First-principles data

Task: estimate the HSE12 result for Au8Sn (I4/mmm).
Answer: calculated energy gap 0.0 eV

Q: What does HSE06 give for PbSnSe2 (P4/nmm) (remark: doubtful: the k-points may have missed a band edge, or a crossing of bands)?
A: The calculated width of the largest electronic gap close to EF is 0.284 eV and the calculated E_LUMO − E_HOMO is 0.284 eV.

Task: estimate the GGA-PBEsol result for a Cd dopant on an Ag site in ScPd9Ag2 (No. 123) (sublattice concentration 1/8).
Answer: substitution energy -0.9 eV

Task: estimate the PET-MAD-S 1.6+D3(BJ) (machine-learned potential) result for Ac2S2Te (No. 164).
Answer: G_VRH 18.49 GPa, Hill-averaged Young's modulus 49.18 GPa, C11 72.11 GPa, C12 43.04 GPa, C13 38.36 GPa and C33 56.13 GPa

Task: estimate the GGA-PBEsol result for Co12HfTiSi8 (No. 187).
Answer: optical reflectivity at a wavelength of 589 nm 50.22 %, n at 589 nm 3.179, k at 589 nm 2.842, n at 193 nm 2.076 and k at 193 nm 2.322

Q: What does r²SCAN give for In2AlNAs2 (No. 119)?
A: The ΔEf is -0.2 eV atom⁻¹.

Q: What does r²SCAN give for a (010)-oriented surface of MgIn2 (No. 8) (8.4 Å slab) (remark: doubtful)?
A: The density of states within about 0.2 eV of the Fermi energy is 0.402 states/eV per atom.

Q: What does GGA-PBEsol give for a (010)-oriented surface of wurtzite-derived ZnTiN2 (9.7 Å slab)?
A: The ionization potential is 4.5 eV.

Q: What does MACE-MPA-0 (machine-learned potential) give for a neutral vacancy on the S sublattice (4-fold site) in CdSn2S3 (No. 44) (30-atom supercell, referenced to the pure elements) (remark: doubtful: it includes the strain energy of another functional's geometry)?
A: The energy of formation is 1.9 eV.

Task: estimate the r²SCAN result for a (010)-oriented surface of SnSi3C (No. 44) (5.6 Å slab).
Answer: workfunction 4.6 eV

Q: What does PET-OMat-S (machine-learned potential) give for PtAu3 (No. 166)?
A: The average volume per atom is 17 Å^3/atom.

Q: What does EAM (force field) give for FeCo4Pt5 (No. 47)?
A: The average volume per atom is 13 Å^3/atom.

Q: What does r²SCAN give for the (100) surface of Ca2Sc2Sb2P (I4/mmm) (4.8 Å film)?
A: The E_surf is 0.6 J m-2.

Q: What does vdW-DF3-opt2 give for a two-dimensional (2D) nanosheet of Sb6SeTe8?
A: The ionization potential is 5.2 eV.

Q: What does TASK give for the (010) surface of MgAgInSe3 (Cm) (6.4 Å film)?
A: The electron affinity is 3.4 eV.

Q: What does GGA-PBEsol give for La6C2BiSb (No. 225)?
A: The average volume per atom is 27 Å^3/atom.